DFT results

We ran hybrid DFT (HSE06) on a (11-20) slab of ordered BaSe0.5Te0.5 in R-3m, rhombohedral (19.0 Å slab) and found that its conduction band minimum below the vacuum level is 2.19 eV.
When the Ni_Rh defect in Co2RhNb2 in P4/mbm, tetragonal (sublattice concentration 1/6) is calculated with r2SCAN+rVV10, the average DOS within approximately ±0.4 eV of the Fermi level is 0.759 states/eV per atom.
We ran DFT (PBEsol) on the (110) surface of Y2Sc3 in I4/mmm (9.5 Å film) and found that its avg. NN distance r_NN is 3.113 angstrom, its slab thickness between the outermost nuclei is 7.195 angstrom and its minimum atomic pair distance r_min is 3.013 angstrom.
We ran vdW-DF2 on the (11-20) surface of Sr2AuN in R-3m (3.8 Å film) and found that its calculated direct band gap is 0.614 eV.
We ran DFT (PBEsol) on a (101) slab of SnGaPt2Ca in P4/nmm, tetragonal (7.9 Å slab) and found that its workfunction is 3.45 eV.
When a 2D sheet of Mo3Ta3S5NSe6 (dopants on mutually distant sites) is calculated with optB86b-vdW (remark: doubtful), the workfunction is 5.96 eV.
We ran PET-MAD-S 1.6 (machine-learned potential) on a (11-20) slab of Nb4B2SnS in P-6m2, hexagonal (4.9 Å slab) and found that its surface formation energy is 2.47 J m⁻².
When Sn2Zn2CaSr in P3m1, trigonal is calculated with DFT (PBEsol), the unit-cell parameter a is 4.653 angstrom, the cell length c is 7.790 angstrom, the theoretical density is 5.638 g/cm³, the avg. NN distance r_NN is 2.870 angstrom and the minimum atomic pair distance r_min is 2.737 angstrom.
When Mg3RuPd2Sn3 in P-62m is calculated with hybrid DFT (HSE06) (remark: doubtful), the average DOS within approximately ±0.2 eV of the Fermi level is 0.382 states/eV per atom.
We ran HISS on La4GeAsS2 in P2/m and found that its average DOS within approximately ±0.4 eV of the Fermi level is 0.213 states/eV per atom.
We ran r2SCAN+D3(BJ) on a neutral Mg interstitial in Fr2MgS2 in Ibam (30-atom cell) and found that its calculated maximum bandgap in the neighbourhood of the Fermi energy is 1.591 eV and its calculated HOMO-LUMO energy gap ΔE_HL is 1.261 eV.
We ran PET-OMat-S (machine-learned potential) on Al5AuRu4 in P4/mmm, tetragonal and found that its lowest zone-center optical phonon frequency (negative if imaginary) is 57.32 1/cm.